Simulation summary

crystal	space group	functional	shear modulus of elasticity [GPa]	Young's modulus E [GPa]	Poisson's ratio	density [g/cm³]	B [GPa]	universal anisotropy index A^U
LuGe2	Cmcm	r2SCAN meta-GGA	52.4	129	0.23	8.88	78.0	0.98
rhombohedral Tl2BaO2 (thallium barium oxide)	R-3m	r2SCAN+rVV10	15.2	40.3	0.32	8.63	35.8	0.80